With r²SCAN, we obtain for C substituting for Si at the coincidence interface of tetragonal MoSi2(110) with Ti(0001) (most stable site, one solute atom per 0.71 nm², matched at 4:9 surface cells, rotated by 0.1°, Ti strained by 2.8% and 2.5%) (remark: an idealized interface, with no sites tried inside the Ti; a lower structure may exist; a lower, rearranged form isn't counted) a shortest C-Si distance from the solute of 1.90 Å, a shortest C-Ti distance from the solute of 2.17 Å, a shortest C-Mo distance from the solute of 2.34 Å and a Voronoi volume V_V of solute C of 12.1 Å^3.